DFT results

compound; space group; functional; result
Mo(100) (Im-3m) grown on LiF(100) (Fm-3m); -; r2SCAN+rVV10; "shortest distance across 2.51 Å; interface dipole 2.07 eV"
PbClF(001) (P4/nmm) grown on SrF2(111) (Fm-3m); -; r2SCAN+rVV10; "work of separation 0.266 J/m²; shortest distance across 2.60 Å; interface dipole 0.686 eV"
Si2N2O(110) (Cmc2_1) on top of Sb2Te2Se(0001) (R-3m); -; r2SCAN+rVV10 with HSE06 band edges; "valence offset (film less substrate) -1.75 eV; conduction offset (film less substrate) 4.70 eV"
CaF2(110) (Fm-3m) grown on SnO2(100) (P4_2/mnm), coincidence cell 3; -; r2SCAN+rVV10; "work of separation 0.797 J/m²; shortest distance across 1.99 Å; interface dipole -1.82 eV"
V(110) on Hf-ended SrHfO3(101) (orthorhombic perovskite structure); -; r2SCAN+rVV10 with HSE06 band edges; electron barrier 1.66 eV
AgLaOS(102) (P4/nmm) grown on PrSF(001) (P4/nmm); -; r2SCAN+rVV10; "work of separation 1.25 J/m²; shortest distance across 2.36 Å; interface dipole -0.845 eV"
InxGa1−xAs (x = 0.375)/InxGa1−xAs (x = 0.25) interface, pseudomorphic on In0.25Al0.75As(001); -; HSE06+SOC; "electron barrier from the first layer into the second 0.0687 eV; hole barrier from the first layer into the second 0.0276 eV; calculated first layer's gap 0.764 eV; calculated second layer's gap 0.860 eV"
In0.25Ga0.75N/Al0.3125Ga0.6875N on GaN(0001); -; HSE06+SOC; "electron barrier from the first layer into the second 0.995 eV; calculated first layer's gap 2.30 eV; calculated second layer's gap 3.80 eV"
W2C(101) (Pbcn) grown on ScPtSb(110) (F-43m); -; r2SCAN+rVV10; "shortest distance across 2.23 Å; interface dipole 0.427 eV"
Zn2MnO3; Cmc2_1, no. 36; r2SCAN; "density 5.28 g/cm³; energy above competing phases 19 meV/atom; cohesive energy 4.16 eV/atom"
Fm-3m LiBr(100) on C2/c ZrMo2O8(001); -; r2SCAN+rVV10 with HSE06 band edges; "valence offset (film less substrate) 1.64 eV; conduction offset (film less substrate) 3.45 eV"
ZnxCd1−xSe (x = 0.6875)/CdS interface, pseudomorphic on CdS0.8125Se0.1875(001); -; HSE06+SOC; "electron barrier from the first layer into the second -0.320 eV; hole barrier from the first layer into the second 0.594 eV; calculated first layer's gap 1.80 eV; calculated second layer's gap 2.07 eV"